Calculated properties

At the r²SCAN+rVV10 level, the reaction W-O + H2S → W-SH + H-O of one molecule with one W-O bond in a-WO3 (product of attack on a representative 2.02 Å W–O bond, attacked W initially coordinated by 5 O, leaving O by 2 W at 170° to that bond) (remark: a learned potential made the glass; other bonds change too; its cells are open ones, with large voids; the attacked bond doesn't fully break) shows a d(W–O) between the attacked and leaving atoms of 2.24 Å, a W–S distance (attacked atom to the molecule's S) of 2.33 Å, a S(molecule)–H(transferred) distance of 3.10 Å and a d(O_leaving–H_transferred) of 0.97 Å.